Computed values

We ran learned potential, on a structure that it relaxed and DFT didn't on MnNdSi (001) [P4/nmm] (slab: large) and found that its ΔE_N* (MLFF energy and relaxation, not DFT-relaxed) is -0.99 eV, its ΔE_O* (MLFF energy and relaxation, not DFT-relaxed) is -1.47 eV and its ΔE_N* − ΔE_O* (ML potential, geometry relaxed by the same potential and not by DFT) is 0.478 eV.